4H-Ag [P6_3/mmc, #194], uniaxially strained by +1.5% along [1-100] | SCC-DFTB (tight binding) | DOS within ~0.2 eV of EF 0.346 states/eV per atom | mean Fermi velocity ⟨vF⟩ 11.30 10⁵ m/s | E(ε) − E(0) 0.839 meV atom⁻¹ | uniaxial normal stress (compression negative) 0.859 GPa
ZrTaC2 [P4/mmm], -0.8% biaxial strain in the (001) plane | GGA-PBEsol | DOS within ~0.2 eV of EF 0.281 states/eV per atom | mean Fermi velocity ⟨vF⟩ 7.514 10⁵ m/s | E(ε) − E(0) 3.671 meV atom⁻¹ | mean in-plane stress σ∥ (positive = tensile) -5.863 GPa
rhombohedral ordered MgSn0.5Si0.5O3 [R3, #146] | PBE0@PBE | calculated band-gap energy 5.83 eV
tetragonal PbSi2 [I4/mmm, #139] | GGA-PBEsol | density ρ 7.120 g/cc | average nearest-neighbor distance 2.693 Å | a 3.379 Å | c lattice constant 10.76 Å | mean distance between the lead site and the 14 closest atoms 3.304 Å
trigonal TaMoS4 [P-3m1, #164], under biaxial strain of +0.8% in the (10-10) plane | PBE+D3(BJ) | V/N 18.3 Å^3/atom
rhombohedral ordered Cd0.8Zn0.2S0.6Se0.4 [R3m, #160], under biaxial strain of +1.6% in the (0001) plane | r²SCAN | electron effective mass m* 0.13 mₑ
ReNbS2Te2, sheet | GGA-PBE (remark: doubtful) | electron affinity χ 3.50 eV
rhombohedral Sc2PbZrO6 [R32, #155] | MACE-MPA-0 (machine-learned potential) (remark: without LO-TO splitting) | highest Γ-point phonon frequency 678 cm^-1
Sn6GeSi3 [Cm] | SevenNet-0 (machine-learned potential) | lowest Γ-point phonon frequency excluding acoustic modes (imaginary reported as negative) 39.20 cm^-1
cubic Ni6MnSe8 [Fm-3m, #225] | GGA-PBE | density ρ 6.904 g/cc | average nearest-neighbor distance 2.479 Å | a 9.998 Å | mean first-shell distance at the Se site 2.493 Å
monoclinic CoNi4Si10 [C2/m, #12], under biaxial strain of +0.5% in the (001) plane | GGA-PBEsol | a 12.65 Å | lattice parameter b 3.821 Å | c lattice constant 9.271 Å | density ρ 4.930 g/cc | average nearest-neighbor distance 2.311 Å | shortest Ni–neighbor distance in the first coordination shell 2.317 Å
tetragonal FeNiB2 [I-4m2, #119] | vdW-DF-C09 | magnetic moment 0.25 Bohr magnetons per atom
orthorhombic GeZrO4 [Cmmm, #65] | GW (G0W0 from PBE) | calculated minimum direct band gap 2.986 eV
MgCo6Si6 [P6/mmm] | DFT-LDA | DOS within ~0.4 eV of EF 0.511 states/eV per atom
trigonal Mg3Co5O8 [P3m1, #156] | MACE-MPA-0 (machine-learned potential) (remark: not the ground state) | bulk modulus 140 GPa
monoclinic ordered Ga0.75Al0.25Sb [Cm, #8] | GGA-PBEsol (remark: doubtful: the gap is so narrow that the bands may be inverted) | electron effective mass m* 0.02 mₑ
orthorhombic Mn [Fmmm, #69], under an applied pressure of 5 GPa | GGA-PBE | a 2.744 Å | lattice parameter b 3.959 Å | c lattice constant 4.035 Å | density ρ 8.326 g/cc | average nearest-neighbor distance 2.408 Å | shortest Mn–neighbor distance in the first coordination shell 2.408 Å; vs measured: Mn (complex cubic, I-43m) at ambient pressure: density 7.42 g/cm³
La3FeAl2O9 [P4/mmm], +0.8% biaxial strain in the (001) plane | GGA-PBEsol | magnetic moment 0.16 Bohr magnetons per atom
orthorhombic ordered Si0.5Ge0.5 [Pmma, #51], under biaxial strain of -1% in the (100) plane | GGA-PBEsol | lowest Γ-point phonon frequency excluding acoustic modes (imaginary reported as negative) 90.12 cm^-1
rhombohedral ordered PbS0.5Se0.5 [R-3m, #166] | GGA-PBEsol | V/N 27.0 Å^3/atom
1T-HfSe2 [P-3m1], +1.5% shear strain between [11-20] and [0001] | PET-OMat-S+D3(BJ) (machine-learned potential) | E(ε) − E(0) 0.290 meV atom⁻¹ | shear stress σs 0.255 GPa
monoclinic ZrPtSe4 [P2/c, #13], under biaxial strain of +0.5% in the (100) plane | rev-vdW-DF2 | calculated band-gap energy 0.26 eV
cubic TiMoSi [F-43m, #216] | r²SCAN | density ρ 5.399 g/cc | average nearest-neighbor distance 2.580 Å | a 5.958 Å | mean distance between the silicon site and the 4 closest atoms 2.580 Å
SrAg2ZrTe4 [Cmm2] | GGA-PBE | V/N 32.8 Å^3/atom
rutile SnO2 | GGA-PBEsol (remark: doubtful) | lowest Γ-point phonon frequency excluding acoustic modes (imaginary reported as negative) 103.0 cm^-1 | ⟨ε∞⟩ 4.654 | orientationally averaged refractive index in the long-wavelength limit 2.157; vs measured: electronic permittivity 3.92 (rutile, low temperature), refractive index 2 (rutile, approximate)
η-AuSn4 [Ccce, #68], under biaxial strain of -0.5% in the (001) plane | LDA+SOC | DOS within ~0.2 eV of EF 0.450 states/eV per atom
tetragonal ordered Sn0.5Si0.5C [P-4m2, #115], under biaxial strain of -3% in the (110) plane | MACE-MPA-0 (machine-learned potential) | E(ε) − E(0) 18.67 meV atom⁻¹ | mean in-plane stress σ∥ (positive = tensile) -7.687 GPa
cubic Ti8Ge7C [F-43m, #216] | GGA-PBEsol | density ρ 4.386 g/cc | average nearest-neighbor distance 2.336 Å | a 11.10 Å | mean first-shell distance at the Ti site 2.414 Å
trigonal Pb6O [P-31c, #163], under biaxial strain of -3% in the (0001) plane | MACE-MPA-0 (machine-learned potential) | E(ε) − E(0) 8.104 meV atom⁻¹ | mean in-plane stress σ∥ (positive = tensile) -1.643 GPa
tetragonal PbTiO3 [P4mm, #99] | GGA-PBEsol | E − E(Pm-3m) -16.01 meV atom⁻¹
orthorhombic InGaAlP3 [Imm2, #44] | GW (G0W0 from PBE) | calculated band-gap energy 2.15 eV
tetragonal Ta2Cu [P4/mmm, #123] | GGA-PBEsol | lowest Γ-point phonon frequency excluding acoustic modes (imaginary reported as negative) 52.02 cm^-1